Simulation summary

## AuAs₃ [P4/mmm, #123]
rSCAN results
calculated band gap: 0.0 eV

## PtNi₅ [Pmmm, #47], -1% [001] uniaxial strain
MEAM (force field) results
energy relative to the unstrained cell: 0.818 meV/atom
uniaxial stress, positive in tension: -2.290 GPa